Calculated properties

| crystal | symmetry | system | theory | remark | mean distance from the Cu site to its 8 nearest neighbours [Å] |
|---|---|---|---|---|---|
| orthorhombic CuBF4 (copper(I) tetrafluoroborate) | Cmcm, No. 63 | using the NaBF4 cell parameters | DFT-PBE | doubtful | 2.508 |